Simulation summary

We ran WC on the (10-10) face of B6MgSc2 (space group P6/mmm) (d_slab = 14.0 Å) and found that its N(E) within ~0.2 eV of EF is 0.240 states/eV per atom. We ran LDA on a two-dimensional structure of In2Sb2Se3Te3 (space group P1) (2L) and found that its N(E) within ~0.2 eV of EF is 0.298 states/eV per atom. When a thin (10-10)-oriented layer of Ge2Pd3SiTi3 (thickness t ≈ 11 Å (ordered-cell indices), Ta substitution at the outermost Ge sites) is calculated with HSE, the N(E) within ~0.2 eV of EF is 0.694 states/eV per atom. We ran optB88-vdW on the (100) surface of In4SnTe5 (space group I4/mmm) (6.6 Å film) and found that its N(E) within ~0.2 eV of EF is 0.419 states/eV per atom. We ran vdW-DF2 on the (110) face of Al5Ni3PtRu (space group P4mm) (d_slab = 4.2 Å) (remark: doubtful) and found that its N(E) within ~0.2 eV of EF is 0.603 states/eV per atom. We ran HSE on Mo4NbTa2Ti (space group R-3m) and found that its N(E) within ~0.2 eV of EF is 0.862 states/eV per atom. We ran HSE on Ag4Ba3Sn2 (space group C2/m) and found that its N(E) within ~0.2 eV of EF is 0.463 states/eV per atom. We ran optPBE-vdW on the (100) face of CoGe2Ti (space group P4/nmm) (d_slab = 3.7 Å) (remark: doubtful) and found that its N(E) within ~0.2 eV of EF is 0.631 states/eV per atom. When the (100) face of Ag4AuPd (space group C2/m) (d_slab = 17.0 Å) is calculated with r²SCAN+SOC, the N(E) within ~0.2 eV of EF is 0.267 states/eV per atom. When Co5Ir2 (space group R-3m) is calculated with optB88-vdW, the N(E) within ~0.2 eV of EF is 1.370 states/eV per atom, the spin polarization near the Fermi level is -22.08 % and the maximum spin magnetic moment on a single atom is 1.641 μ_B. When the (100) face of SrZn3 (space group Pmmn) (d_slab = 8.6 Å) is calculated with r²SCAN, the N(E) within ~0.2 eV of EF is 0.533 states/eV per atom. When the (100) face of Pt2RhZn (space group I4/mmm) (d_slab = 7.7 Å) is calculated with HSEsol, the N(E) within ~0.2 eV of EF is 0.455 states/eV per atom, the spin polarization near the Fermi level is -8.18 % and the maximum spin magnetic moment on a single atom is 0.707 μ_B. We ran r²SCAN+SOC on the (110) face of AgGaLaSc (space group F-43m) (d_slab = 10.1 Å) and found that its N(E) within ~0.2 eV of EF is 0.811 states/eV per atom. When the (100) surface of Ir4Pt5 (space group I4/mmm) (8.2 Å film) is calculated with GGA-PBEsol, the N(E) within ~0.2 eV of EF is 1.583 states/eV per atom. We ran LDA on the (100) surface of Pu2Ni2Sn (space group P4/mbm) (3.5 Å film) (remark: not the ground state) and found that its N(E) within ~0.2 eV of EF is 4.587 states/eV per atom, its spin polarization near the Fermi level is 89.47 % and its maximum spin magnetic moment on a single atom is 4.797 μ_B. We ran HSE12 on the (100) face of MgPd2Pt5 (space group I4/mmm) (d_slab = 5.8 Å) (remark: doubtful: the k-mesh, or the interpolation on it, may be too coarse) and found that its N(E) within ~0.2 eV of EF is 0.610 states/eV per atom. When the (110) face of AlAuTa2 (space group P4mm) (d_slab = 10.1 Å) is calculated with HSEsol, the N(E) within ~0.2 eV of EF is 0.432 states/eV per atom. When the (10-10) face of FeGa3Nb2 (space group P63/mmc) (d_slab = 13.1 Å) is calculated with GGA-PBEsol, the N(E) within ~0.2 eV of EF is 0.641 states/eV per atom, the spin polarization near the Fermi level is -9.28 % and the maximum spin magnetic moment on a single atom is 1.274 μ_B. When the (100) surface of HfWSi (space group Pnma) (3.4 Å film) is calculated with GGA-PBEsol, the N(E) within ~0.2 eV of EF is 0.920 states/eV per atom. When the (001) surface of W2P3 (space group C2/m) (7.6 Å film) is calculated with EV93, the N(E) within ~0.2 eV of EF is 0.610 states/eV per atom. We ran r²SCAN on a thin (001)-oriented layer of Co2Mo (~8 Å slab cut parallel to {0001} of the hexagonal parent structure, with Al occupying the outermost Co sites) and found that its N(E) within ~0.2 eV of EF is 0.794 states/eV per atom, its spin polarization near the Fermi level is -21.48 % and its maximum spin magnetic moment on a single atom is 1.506 μ_B. We ran optB86b-vdW on the (100) surface of TiRh2 (space group Pnma) (10.5 Å film) and found that its N(E) within ~0.2 eV of EF is 0.801 states/eV per atom. When the (001) face of B3V (space group C2/m) (d_slab = 11.0 Å) is calculated with r²SCAN+rVV10, the N(E) within ~0.2 eV of EF is 0.449 states/eV per atom. When the (010) face of Ca2PPt (space group Amm2) (d_slab = 8.6 Å) is calculated with r²SCAN+SOC, the N(E) within ~0.2 eV of EF is 0.461 states/eV per atom. We ran GGA-PBEsol on the (110) face of AsSn3Te2 (space group I4/mmm) (d_slab = 9.1 Å) and found that its N(E) within ~0.2 eV of EF is 0.481 states/eV per atom. We ran HSE on Au4Cu5Pt (space group P4/mmm) and found that its N(E) within ~0.2 eV of EF is 0.246 states/eV per atom. We ran WC on the (001) surface of La5YIn6 (space group Immm) (8.2 Å film) and found that its N(E) within ~0.2 eV of EF is 1.209 states/eV per atom. When the (100) face of Ag4AuIn (space group Cmmm) (d_slab = 6.1 Å) is calculated with r²SCAN (remark: doubtful), the N(E) within ~0.2 eV of EF is 0.289 states/eV per atom. We ran GGA-PBEsol on the (101) face of CoGe2 (space group I4/mcm) (d_slab = 5.6 Å) and found that its N(E) within ~0.2 eV of EF is 0.571 states/eV per atom. When SbSc2Se (space group R-3m) is calculated with r²SCAN, the N(E) within ~0.2 eV of EF is 0.456 states/eV per atom and the mean magnitude of the group velocity on the Fermi surface is 5.094 10⁵ m/s. We ran HSE on the (100) face of AlFe2Zn (space group I-4m2) (d_slab = 3.6 Å) and found that its N(E) within ~0.2 eV of EF is 0.360 states/eV per atom and its maximum spin magnetic moment on a single atom is 3.051 μ_B. We ran r²SCAN+rVV10 on the (10-10) face of Ru5W (space group P-62m) (d_slab = 16.3 Å) and found that its N(E) within ~0.2 eV of EF is 0.994 states/eV per atom.